Within r2SCAN meta-GGA, LaNi2Si2 (No. 129) is found to have an a of 4.071 angstrom and a c-axis lattice parameter of 9.703 angstrom.